DFT results

According to PBEsol, TiO2 in the rutile structure with Al on 1 of the Ti sites and H on 1 of the interstitial sites in 8 formula units (lowest-energy configuration found, (110) film under 0% biaxial strain, space group P1, ideal rutile axes with a ≤ b, single domain, constant strain, 0 K) (remark: the same calculation in r2SCAN+rVV10 missed its lab check; seems to include a switch that may be irreversible; the cell is polar, so this may be a frozen ferroelectric's response; r2SCAN+rVV10 missed a lab check of how strain shifts anatase's soft mode; undoped rutile TiO2 comes out much too soft) has an induced out-of-plane polarisation at a field of 1 MV/cm, in the softer sense of 19.76 μC/cm² and a dielectric energy storage density under 1 MV/cm perpendicular to the film for the softer field sign of 6.97 J/cm³.

At the harmonic transition-state theory on optB88-vdW//rev-vdW-DF2 level, the reaction ScCp2Cl* + Al* → ScCp2* + AlCl* on Al/Sc-terminated Al3Sc(111) (remark: the same calculation in rev-vdW-DF2 missed its lab check on barriers) shows a log10 of the forward rate coefficient in s⁻¹ per surface site at 200 °C, for unit coverages of the reactants of 8.1, a log10 of the forward rate coefficient in s⁻¹ per surface site at 300 °C, for unit coverages of the reactants of 8.9, a log10 of the forward rate coefficient in s⁻¹ per surface site at 400 °C, for unit coverages of the reactants of 9.5 and a log10 of the backward rate constant in site⁻¹ s⁻¹ at 300 °C and unit coverages of 10.2.

At the r2SCAN+rVV10 level, the removal of one surface atom as IrBr3(g) on Br-adsorbed Ir(111) (θ = 7.9 Br/nm², initially adsorbate-free surface) (0.76 nm² surface cell) (remark: not checked against measurements; an upper bound) shows an E_rem, lowest value among the sites found, any ligands sourced from the surface of 6.66 eV.

At the PBE0-D3(BJ) level, the gas-phase reaction Cr(acac)3 + H2O → Cr(OH)(acac)2 + Hacac (acac: acetylacetonato) (remark: not checked against measurements) shows a ΔH_rxn at 298 K of 126.1 kJ mol⁻¹ and a ΔS_rxn at 298 K and 1 bar of 73 J/(mol K).

According to HSE06 on r2SCAN geometries, an O atom (bonded to 2 In and 1 Ga; 2.76 Å from the defect) at interstitial H (charge -1; as H on metal; nearest metals Zn at 1.7 Å, Ga at 1.9 Å, In at 3.0 Å, In at 3.3 Å and Zn at 3.4 Å) in amorphous InGaZnO4 (remark: such values missed their lab check; a learned potential made the glass; usually not the lowest form at this charge) has a ¹⁷O quadrupolar coupling constant C_Q of 5.40 MHz.

At the rev-vdW-DF2 level, interstitial B in the Pt(111) subsurface (energetically most favourable site 2.15–4.3 Å into the slab, at 2.1 B atoms per square nanometre) shows a signed vertical distance of B above the clean slab's top atoms of -3.35 Å, a shortest B–Pt distance of 2.08 Å and a Bader charge on B of 0.64 e.

At the rev-vdW-DF2 level, SiCl3N(C(CH3)(NCH3))(CH3) adsorbed on Si-terminated CoSi2(111) (remark: this method missed its lab check; a lower, chelated state may have been missed) shows an adsorption energy (negative values indicate binding) of -0.64 eV and a formation energy against CH4(g), NH3(g), SiH4(g), HCl(g) and H2(g) of 0.82 eV.

According to ωB97X-D3(BJ), gaseous HfCl3(OtBu) (name: (tert-butoxo)trichlorohafnium) has a zero-point vibrational energy (ZPVE) of 3.535 eV.